{"compound": "amorphous InGaZnO4", "system": "H atom (neighbours Zn at 1.98 Å (which has 4 O); nearest O at 2.37 and 2.39 Å) with the most spin in its sphere at interstitial H (charge 0; as H on metal; nearest metals Zn at 2.0 Å, Ga at 2.3 Å, Ga at 2.5 Å, Zn at 2.6 Å and Zn at 2.7 Å)", "method": "LAK on r²SCAN geometries", "remark": "a learned potential made the glass; the structure isn't a minimum in HSE06; this form is never the stable one in HSE06", "Fermi contact term of the ¹H hyperfine interaction [MHz]": 1131, "¹H HFCC (smallest-magnitude principal component) [MHz]": 1128, "intermediate-magnitude principal value of the ¹H hyperfine tensor [MHz]": 1132, "¹H hyperfine interaction along the principal axis of strongest coupling [MHz]": 1133}
{"compound": "glassy SiO2 of low density", "system": "one H2O molecule, lowest-energy solute site in one amorphous cell, centred 2.45 Å from the nearest atom of the solute-free host, minimum solute–host separation r(H–O) = 2.06 Å", "method": "PBE0-D3(BJ) on r²SCAN+rVV10 geometries", "remark": "not checked against measurements; the glass is a bond-switching model", "gas insertion energy E_ins (w.r.t. the free gas, negative for binding) [eV]": -0.47}
{"compound": "m-HfO2(-111) fluorinated to 18.3 F per nm²", "system": "reaction Hf* + 4 F* + HBr(g) → Hf vacancy + HfF3Br(g) + HF(g) at a top Hf atom (originally bonded to already come out onto the surface, 6.3 Å from its site, and has 6 F), with surface reconstruction, 1.31 nm² surface cell", "method": "HSE06-D3(BJ)//r²SCAN+rVV10", "remark": "r2SCAN+rVV10 missed its lab check on which materials etch; the surface has many rebuilt forms, and lower ones may exist; the surface is metastable, as it has a lower form", "net reaction energy per atom removed [eV]": 2.75}
{"compound": "bare Si(100) slab with p(2×2) dimer buckling", "system": "surface Si atom (bonded to 3 Si, and to N of the adsorbate; 0.3 Å below the adsorbate-free surface's top heavy atom) beside intact adsorbed NMe3, surface coverage 0.85 nm⁻²", "method": "HSE06 ΔSCF on r²SCAN+rVV10 geometries", "Si 2p3/2 core ionization energy (relative to the vacuum level of the surface with no adsorbate, calibrated using one experimental peak) [eV]": 105.11, "binding energy offset of the silicon 2p3/2 photoemission peak from the substrate's own peak [eV]": 0.82}
{"compound": "electron-impact fragmentation of SiCl3Br gas into the cation SiCl2Br⁺ and the atomic anion Cl⁻", "method": "CCSD(T)//ωB97X-D3(BJ)", "remark": "not checked against measurements", "0 K thermochemical threshold energy [eV]": 8.84}
{"compound": "an adlayer of acac on Mo(111)", "system": "1.55 nm² cell, acac: acetylacetonate", "method": "rev-vdW-DF2", "Φ at 0.6 adsorbates per nm² [eV]": 4.00, "q_Bader per adsorbate (average, 0.6 nm⁻²) [e]": -1.65, "Φ at 1.9 adsorbates per nm² [eV]": 3.16, "q_Bader per adsorbate (average, 1.9 nm⁻²) [e]": -1.65, "Φ at 2.6 adsorbates per nm² [eV]": 3.24, "q_Bader per adsorbate (average, 2.6 nm⁻²) [e]": -1.47}
{"compound": "Ru(0001) slab with an ordered (2×2) overlayer of O adatoms in threefold hcp positions (¼ monolayer)", "system": "C atom (bonded to H, 2 C and Ru; one of 7 alike) of intact adsorbed Ru(EtCp)2, surface coverage 0.99 nm⁻²", "method": "PBEsol ΔSCF on r²SCAN+rVV10 geometries", "remark": "its lab check passed, but had no case like this; the hole is probably overscreened in this small cell", "Fermi-referenced C 1s XPS binding energy calibrated to a single measured peak [eV]": 284.73}